| Crystal | Symmetry | Method | Density [g/cm³] | Mean distance to the nearest neighbour [Å] | Lattice constant a [Å] | Mean distance from Se to its 4 nearest neighbours [Å] | Mean distance from S to its 4 nearest neighbours [Å] |
|---|---|---|---|---|---|---|---|
| cubic Hg₄SeS₃ | P4̄3m, No. 215 | GGA-PBEsol | 7.694 | 2.568 | 5.953 | 2.641 | 2.557 |